First-principles data

[r²SCAN] YAcF₆ [P4₂/m]: conduction-band effective mass parallel to the ab plane = 0.59 mₑ, electron effective mass m_e* along the c direction = 0.70 mₑ
[r²SCAN] Sr₂RhSbO₆ [P2₁/c]: Rh 4d orbital occupancy per atom = 7.3, occupied Rh 4d band center relative to the valence band maximum = -2.38 eV, Sb 5s orbital occupancy per atom = 0.7, occupied Sb 5s band center relative to the valence band maximum = -9.40 eV, Sb 5p orbital occupancy per atom = 1.1, occupied Sb 5p band center relative to the valence band maximum = -6.10 eV
[r²SCAN] Rb₄RuO₅ [C2]: Rb 4p orbital occupancy per atom = 5.9, occupied Rb 4p band center relative to the valence band maximum = -11.00 eV, Ru 4d orbital occupancy per atom = 5.4, occupied Ru 4d band center relative to the valence band maximum = -5.04 eV, O 2p orbital occupancy per atom = 5.0, occupied O 2p band center relative to the valence band maximum = -2.73 eV
[HSE] C₁₆H₁₄N₆O [P-1]: computed band-gap energy = 4.81 eV
[r²SCAN] FePd₅Pt₆ [Cmmm]: density of states at the Fermi energy = 0.94 per eV per atom
[r²SCAN] Ta3Ga7 [C2/m]: average Bader volume of Ta = 16.4 Å³, average Bader volume of Ga = 15.6 Å³
[r²SCAN] Ca₈Ir₂Ga [C2/m] (remark: elastically unstable): theoretical density = 3.99 g/cm^3
[r²SCAN] CmPd3 [Pm-3m]: largest local spin moment inside an integration sphere = 6.76 μ_B
[r²SCAN] Zr₂CuAs₄ [P-4m2]: plasma frequency ω_p = 4.78 eV, square root of the mean-square Fermi velocity = 9.08 ×10⁵ m/s, electrical resistivity times electron MFP = 21.0 ×10⁻¹⁶ Ω m², lowest free-carrier plasma energy = 1.72 eV, maximum plasma frequency = 5.72 eV, ρ × λ (best axis) = 14.9 ×10⁻¹⁶ Ω m²
[r²SCAN] Zr₄GaGe [I422]: imaginary part of the interband dielectric function at 0.5 eV = 56, imaginary part of the interband dielectric function at 0.75 eV = 40, imaginary part of the interband dielectric function at 1 eV = 31, imaginary part of the interband dielectric function at 1.25 eV = 21, imaginary part of the interband dielectric function at 1.5 eV = 17, imaginary part of the interband dielectric function at 2 eV = 16
[r²SCAN] Zr₄CoPdAs₂ [Pm]: Zr 4d orbital occupancy per atom = 3.1, barycentre of the filled part of the Zr 4d band referenced to the Fermi energy = -2.14 eV, Co 3d orbital occupancy per atom = 7.8, barycentre of the filled part of the Co 3d band referenced to the Fermi energy = -2.10 eV, Pd 4d orbital occupancy per atom = 9.1, barycentre of the filled part of the Pd 4d band referenced to the Fermi energy = -4.03 eV
[r²SCAN] La₆Mg₂₃S [Fm-3m]: optical absorption per unit volume of a small spherical particle in water between 400 and 700 nm = 19 μm²/μm³, optical absorption per unit volume of a small spherical particle in water between 700 and 1350 nm = 3.6 μm²/μm³
[r²SCAN] Tl₃ThF₇ [Cm]: Tl 6s orbital occupancy per atom = 1.9, occupied Tl 6s band center relative to the valence band maximum = -1.78 eV, Tl 6p orbital occupancy per atom = 0.4, occupied Tl 6p band center relative to the valence band maximum = -2.69 eV, Th 6d orbital occupancy per atom = 1.1, occupied Th 6d band center relative to the valence band maximum = -3.44 eV
[r2SCAN+rVV10] PCl3 [Pnma]: average Bader volume of P = 16.4 Å³, average Bader volume of Cl = 31.2 Å³
[r²SCAN] Li2SO4·H2O [P21]: hole mass m_h at 17 degrees from [101] = 19 mₑ, hole mass m_h at 6 degrees from [10−1] = 36 mₑ, hole eff. mass (b direction) = 43 mₑ
[r2SCAN+rVV10] Rb₂AuH [Cmcm]: main component V_zz of the EFG tensor at H = 0.071 ×10²¹ V/m², EFG asymmetry parameter η at the H site = 0.03, size of the H NMR quadrupolar coupling C_Q = 0.0049 MHz, maximum hydrogen nuclear quadrupole resonance (NQR) frequency = 0.0037 MHz
[r2SCAN+rVV10] B₂F₄ [P2₁/c]: effective electron mass at 6° to the c direction = 1.9 mₑ, electron m* (∥ b) = 2.4 mₑ, m_e* at 6° from the (100) plane normal = 3.4 mₑ
[r2SCAN+rVV10] C₉H₆N₂S [P-1]: average partial charge on carbon by Bader partitioning = 0.19 e, average partial charge on hydrogen by Bader partitioning = 0.09 e, average partial charge on nitrogen by Bader partitioning = -1.28 e, average partial charge on sulfur by Bader partitioning = 0.29 e
[r²SCAN] Sr₂Pb₂GdCu₃O₈ [P4/mmm]: spacing between the uppermost valence band and the next one of like spin = 0.00 eV
[r²SCAN] Sr6(Te2O6)(TeO3)2Br4 [C2/m]: d_NN(Te–O) = 1.85 Å, d_NN(Sr–O) = 2.42 Å, d_NN(Sr–Br) = 3.25 Å
[r2SCAN+rVV10] Sc(IO3)3 [R-3]: average Bader volume of Sc = 8.4 Å³, average Bader volume of I = 16.2 Å³, average Bader volume of O = 14.6 Å³
[r2SCAN+rVV10] Sr2SnGeSe5 [Cmc21]: computed band gap including spin-orbit coupling = 0.00 eV
[r²SCAN] CrPd₆Te [P4/mmm]: main component V_zz of the EFG tensor at Cr = -0.47 ×10²¹ V/m², EFG asymmetry parameter η at the Cr site = 0.00, size of the Cr NMR quadrupolar coupling C_Q = 1.69 MHz, maximum chromium nuclear quadrupole resonance (NQR) frequency = 0.847 MHz, main component V_zz of the EFG tensor at Te = 1.72 ×10²¹ V/m², EFG asymmetry parameter η at the Te site = 0.00
[r²SCAN] Hf4NiC2 [Cmcm]: Hf 5d orbital occupancy per atom = 2.9, barycentre of the filled part of the Hf 5d band referenced to the Fermi energy = -2.55 eV, Ni 3d orbital occupancy per atom = 8.7, barycentre of the filled part of the Ni 3d band referenced to the Fermi energy = -2.42 eV, C 2p orbital occupancy per atom = 3.4, barycentre of the filled part of the C 2p band referenced to the Fermi energy = -3.15 eV
[r²SCAN] CaTa2O6 [Pnma]: shear modulus of elasticity = 85.1 GPa, Young's modulus = 213 GPa, Poisson's ratio = 0.25, theoretical density = 7.41 g/cm^3, bulk modulus under hydrostatic loading = 140 GPa, Ranganathan–Ostoja-Starzewski anisotropy index = 0.54
[r²SCAN] Sr2TiPd4Sb3 [P-4m2]: d_NN(Pd–Sb) = 2.66 Å, d_NN(Ti–Pd) = 2.66 Å, d_NN(Sr–Sb) = 3.40 Å
[r2SCAN+rVV10] LiBa₂Pd₄Bi₃ [P-4m2]: average Bader volume of Li = 4.1 Å³, average Bader volume of Ba = 27.2 Å³, average Bader volume of Pd = 25.9 Å³, average Bader volume of Bi = 28.9 Å³
[r2SCAN+rVV10 shifted to the HSE06 gap] GdPuBr6 [C2]: lowest photon energy with direct absorption coefficient α_dir ≥ 1 μm⁻¹ = 3.75 eV, computed blueshift of the absorption onset from the bandgap = 0.35 eV, lowest photon energy with direct absorption coefficient α_dir ≥ 10 μm⁻¹ = 5.82 eV, direct absorption coefficient at 589 nm = 0.00 per μm, ideal solar conversion efficiency of a 0.5 micron thick PV cell without phonon-assisted absorption = 0.3 %
[r²SCAN] Zr₂GaC [R3m]: elastic tensor component C11 = 274 GPa, elastic tensor component C12 = 73.4 GPa, elastic tensor component C13 = 64.8 GPa, elastic tensor component C33 = 241 GPa, elastic tensor component C44 = 74.8 GPa, elastic tensor component C14 = -0.4 GPa
[r²SCAN] Ta2CuGa3 [P63/mmc]: average partial charge on tantalum by Bader partitioning = 0.64 e, average partial charge on copper by Bader partitioning = -0.44 e, average partial charge on gallium by Bader partitioning = -0.28 e
[r²SCAN] BaSr₂Ga₂Al₃ [P6₃/mmc]: interband ε_2 averaged over 800–2500 nm = 30
[r2SCAN+rVV10] C₉H₁₂LiNO₃ [P-1]: H 1s orbital occupancy per atom = 0.7, occupied H 1s band center relative to the valence band maximum = -5.75 eV